- the aqueous cleavage of the Si-O bond of SiF3-OSiH3 (a cluster model of SiO2) by NH2OH (by its O), 3 further explicit waters, etchant at 1 mol/L, associative path: LC-ωPBE-D3(BJ)/SMD//B3LYP-D4 (remark: this method missed its lab check; in ωB97M-V/SMD it lies below a neighboring minimum, so is no barrier from that side) Gibbs energy of the fourth transition state relative to the separated reactants (2 H transfers, 25 °C) 11.0 kJ/mol, Gibbs energy of the fifth transition state relative to the separated reactants (H transfer, 25 °C) 9.1 kJ/mol